Crystal; Space group; Case; Method; Remark; Result
Si2CN4; Aea2; K on C's site; DD-RSH-CAM; this charge state isn't settled; "K–N nearest-neighbour bond length for charge 0 2.45 Å; distance of the K atom from the lattice site, charge 0 2.45 Å; K–N nearest-neighbour bond length for charge -2 2.54 Å; distance of the K atom from the lattice site, charge -2 1.51 Å"
YAl3N4; Cm; K on Al's site, an ordered alloy, on the 2a site with 4 N neighbours at a mean 1.95 Å; DD-RSH-CAM; this charge state isn't settled; "K–N nearest-neighbour bond length for charge +4 2.53 Å; distance of the K atom from the lattice site, charge +4 1.79 Å; K–N nearest-neighbour bond length for charge +3 2.46 Å; distance of the K atom from the lattice site, charge +3 1.76 Å; K–N nearest-neighbour bond length for charge -1 2.41 Å; distance of the K atom from the lattice site, charge -1 0.17 Å"